DFT results

[OFR2] Ni3Al (#139): atomic volume = 11 A^3/atom
[GGA-PBEsol] MnFe2Al3 (#123), at 12 GPa: N(E) within ~0.2 eV of EF = 0.930 states/eV per atom, spin polarization near the Fermi level = -64.46 %, maximum site-projected spin moment = 2.007 μ_B
[r²SCAN] CsRbCa2Sb2 (#99): static dielectric constant = 11
[GGA-PBEsol] InGaAl4Sb6 (#156) (remark: without LO-TO splitting): highest optical phonon frequency at Γ = 322 1/cm